First-principles data

[r²SCAN] a-GaZnO (Ga:Zn = 1:5), O atom (bonded to 4 Zn; 3.51 Å from the defect) at interstitial H (charge -1; as a hydroxyl; nearest metals Ga at 2.2 Å, Ga at 2.5 Å, Zn at 2.6 Å, Zn at 2.6 Å and Zn at 2.9 Å) (remark: not checked against measurements; a learned potential made the glass; it may ionize in a larger cell; metals trap two of the electrons, and in HSE06 such forms are almost never as stable as charge +1; without the cell's charged background, about 0.2 eV higher per unit of positive charge; with the core hole its sign may differ): initial-state O 1s binding-energy shift (relative to its element's mean in the defect-free film) = -0.28 eV, initial-state O 1s binding-energy shift (relative to the same atom without the defect) = 0.02 eV
[HSE] rutile SnO2, Ta_{Sn}-Ga_{Sn} associate, charge +1, spin 1/2, about Cs symmetry, nucleus: Ga with 5 O at 1.94 to 2.16 Å, part of the defect, 2.16 Å from the atom with the most spin (remark: the isotropic part lacks core polarization): isotropic ⁶⁹Ga hyperfine coupling a = -34.9 MHz, axial ⁶⁹Ga hyperfine coupling b (A∥ = a + 2b) = 0.80 MHz
[r²SCAN] a-InZnO (In:Zn = 2:1), O atom (bonded to 4 In; 2.93 Å from the defect) at an O vacancy (charge 0; the missing O was bonded to 3 In and 1 Zn; nearest metals In at 1.7 Å, In at 2.2 Å, Zn at 2.3 Å, In at 2.7 Å and Zn at 3.4 Å) (remark: not checked against measurements; a learned potential made the glass; it may ionize in a larger cell; with the core hole its sign may differ): initial-state O 1s binding-energy shift (relative to its element's mean in the defect-free film) = -0.15 eV, initial-state O 1s binding-energy shift (relative to the same atom without the defect) = -0.03 eV
[r²SCAN] non-crystalline In–Ga–Zn oxide with [In]:[Ga]:[Zn] = 3:1:1, In atom (bonded to 4 O; to 6 O without the defect; 2.28 Å from the defect) at an O vacancy holding one H (charge +1; as H on metal; the missing O was bonded to 2 In, 1 Ga and 1 Zn; nearest metals Ga at 1.7 Å, In at 2.2 Å, In at 2.3 Å, Zn at 2.7 Å and Ga at 3.2 Å) (remark: not checked against measurements; a learned potential made the glass; includes a lasting rearrangement of the glass; without the cell's charged background, about 0.2 eV higher per unit of positive charge; with the core hole its sign may differ): initial-state In 1s binding-energy shift (relative to its element's mean in the defect-free film) = 0.70 eV, initial-state In 1s binding-energy shift (relative to the same atom without the defect) = 0.36 eV
[HSE] As-vacancy defect near the interface of pseudomorphically strained In0.5Ga0.5P on GaAs(001), distance from interface 1 into GaAs = 2.1 Å, 4 bonds to Ga (remark: one site in one model; this method missed its lab check): isotropic Ga-69 hyperfine coupling of the atom with the most spin (charge state -2) = 827.3 MHz
[ωB97M-V/C-PCM//B3LYP-D4] reaction of the Ta2O5 model cluster TaO(OH)2-OTaO(OH)2 with HF2⁻ and NH4⁺ in water that breaks the Ta–O bond, 3 extra explicit H2O, [etchant] = 1 M (pre-associated), not the lowest path found, metal first coordinates the incoming group (remark: this method missed its lab check; the vibrations don't confirm a saddle; the metal has fewer neighbors than in many solids, so may react far more easily than its film; the metal may hold too few waters; ωB97M-V's barriers on metals are below measured ones; forms with a further bridge, which can be much lower, were left out): Gibbs energy barrier at 25 °C (largest rise from the reactants or any minimum reached first) = 86.4 kJ/mol
[PBEsol ΔSCF on HSE06 geometries] orthorhombic HfO2(100) on amorphous SiO2, Hf atom (bonded to 1 H at 1.95 Å and 7 O at 2.02 to 2.35 Å; bonded to the added H; 1.0 Å into the orthorhombic HfO2 from the interface) at interstitial H (charge -1; 1.1 Å into the orthorhombic HfO2 from the interface) in a stack (remark: atoms' shifts narrowly missed their lab check; one small model of the interface; the frozen core made Hf's shifts 21% too large in test molecules): core-level Hf 4f binding-energy shift (relative to the same atom without the defect) = -0.64 eV, initial-state part of the Hf 4f shift (relative to the same atom without the defect) = -0.52 eV, final-state (screening) part of the Hf 4f shift (relative to the same atom without the defect) = -0.12 eV
[r2SCAN with a full core hole] a-InGaZnO4 (cooling rate 270 K/ps), O atom (neighbours Zn at 1.90 Å (which has 4 O), Zn at 1.95 Å (4 O), In at 2.09 Å (5 O), Zn at 2.09 Å (5 O); 3.29 Å from the defect) at an O vacancy (charge 0; the missing O was bonded to 1 In, 1 Ga and 1 Zn; nearest metals Ga at 1.6 Å, In at 2.4 Å, Zn at 2.5 Å, Zn at 2.8 Å and In at 3.0 Å), broadening of 1 eV, energy axis shifted so the ZnO peak matches experiment (remark: such values missed their lab check; a learned potential made the glass; it may ionize in a larger cell): onset of the O K-edge absorption (where the cross-section reaches 0.25 Mb) = 531.70 eV, centroid of the O K-edge absorption (over 528 to 548 eV) = 538.98 eV, peak energy of the O K-edge absorption (1st of 4 peaks) = 534.3 eV, peak energy of the O K-edge absorption (2nd of 4 peaks) = 536.3 eV, peak energy of the O K-edge absorption (3rd of 4 peaks) = 539.5 eV, peak energy of the O K-edge absorption (4th of 4 peaks) = 545.3 eV
[B3LYP-D4/C-PCM] second intermediate in the aqueous cleavage of the Si-O bond of SiF3-OSiH3 (a cluster model of SiO2) by acetic acid, 3 further explicit waters, etchant at 1 mol/L, associative path; at this point: adduct: Si-O distance (bond to the leaving group) = 1.743 Å
[ωB97X-D3(BJ)] post-reaction complex of the ligand exchange SiH2I2 + Al(C2H5)3 → SiH2ICH2CH3 + Al(C2H5)2I in the gas phase, multiplicity = 1: Al-I distance (bond that the reaction forms) = 2.51 Å, Al-I Mayer bond order (bond that the reaction forms) = 1.01
[r²SCAN] non-crystalline In–Ga–Zn oxide with [In]:[Ga]:[Zn] = 10:1:1, Ga atom (bonded to 5 O; 2.84 Å from the defect) at an O vacancy holding one H (charge +1; as H on metal; the missing O was bonded to 2 Ga and 1 Zn; nearest metals Ga at 1.8 Å, Zn at 1.9 Å, Ga at 2.8 Å, Ga at 3.2 Å and In at 3.5 Å) (remark: not checked against measurements; a learned potential made the glass; without the cell's charged background, about 0.2 eV higher per unit of positive charge; with the core hole its sign may differ): initial-state Ga 1s binding-energy shift (relative to its element's mean in the defect-free film) = 0.06 eV, initial-state Ga 1s binding-energy shift (relative to the same atom without the defect) = -0.09 eV
[rev-vdW-DF2 on r2SCAN+rVV10 geometries] one bromine atom on suspended defect-free monolayer 1H-WS2, as landed: net spin moment = 1 μB
[r2SCAN on r2SCAN+rVV10 geometries] Si22C22O33H66 model of organosilicate glass (SiCOH) with a methyl-to-silicon ratio of 1, reaction Si-CH3 + CH3OH → Si-OCH3 + CH4 of one molecule with one Si-CH3 bond, attack at the Si of one SiO3C1 unit, 1.84 Å bond taken as typical, leaving C attached to 3 H and 1 Si at 110°, 111° and 113° to this bond (remark: not checked against measurements; the glass is a bond-switching model): energy of the molecule beside the bond before it reacts (relative to the free gas and the empty glass) = 0.08 eV
[r²SCAN] 4H-SiC, S_{C}-As_{Si} associate, most stable configuration of each charge state (remark: not checked against measurements): relaxation volume (charge +1, Fermi level at the valence band top) = 14.9 Å³, relaxation volume (charge +1, Fermi level at the conduction band bottom) = 15.3 Å³, slope of the formation energy with tensile biaxial strain in the (001) plane (charge +1, Fermi level at the valence band top) = -377 meV/%, slope of the formation energy with tensile strain under uniaxial stress along [100] (charge +1, Fermi level at the valence band top) = -151 meV/%
[RPBE//r2SCAN+rVV10] Ir(100) + 6.8 Cl/nm² (adsorbed on the bare surface), removal of one surface atom as Ir(g), 1.18 nm² surface cell (remark: not checked against measurements; an upper bound): removal energy (at the easiest site found, with any ligands taken from the surface) = 6.80 eV
[r2SCAN+rVV10 on r2SCAN geometries] pristine copper (111) surface, one impact of a neutral 5 eV F atom, 0° incidence along the surface normal, b = 0.71 Å and b = 1.90 Å for two top-layer Cu atoms, Ts = 0 K, when the projectile feels the largest force (remark: not checked against measurements; one trajectory, not a mean): potential energy (relative to the slab at rest and the projectile far away) = 1.53 eV